Task: estimate the rev-vdW-DF2 result for the band of the bend of OH bonded to Si (mixed with the Si-O stretch of OH bonded to Si; motion of the slab's own bonds; the lower in wavenumber of 2 such; one mode per cell) at the reacting site before the step O-SiMe3* + AlCl3 → O-AlCl2* + SiMe3Cl (earlier: SiMe3(NMe2) binds at O-H and loses NMe2 as HNMe2) on α-cristobalite SiO2(101) with 4.9 single silanols per nm² (1.6 nm² cell) (remark: not checked against measurements).
Answer: I_IR per cell (E ⊥ surface) 0.1 km/mol